* CaRuFeP2 (No. 119): PET-OMat-S (machine-learned potential) Hill-averaged shear modulus GH 73.26 GPa, Young's modulus E in the Hill approximation 171.8 GPa, C11 252.1 GPa, C12 84.65 GPa, C13 41.19 GPa, C33 82.51 GPa
* Tl3GaAlSb5 (Imm2): PET-MAD-S 1.6 (machine-learned potential) Hill-averaged shear modulus GH 18.80 GPa, Young's modulus E in the Hill approximation 49.33 GPa, polycrystalline Poisson's ratio ν (Hill average) 0.312, speed of sound (longitudinal, polycrystalline) 3.269 km/s, speed of sound (shear waves, polycrystal) 1.707 km/s, θD from elastic constants 175.6 K
* CaPt4Ag (F-43m): DFT-PBEsol Hill-averaged shear modulus GH 76.31 GPa, Young's modulus E in the Hill approximation 199.6 GPa, C11 249.4 GPa, C12 134.4 GPa, C44 92.28 GPa, polycrystalline Poisson's ratio ν (Hill average) 0.307
* In4AlP4Sb (R3m): MACE-MPA-0 (machine-learned potential) Hill-averaged shear modulus GH 24.75 GPa, Young's modulus E in the Hill approximation 65.77 GPa, C11 103.6 GPa, C12 49.00 GPa, C13 39.95 GPa, C33 111.0 GPa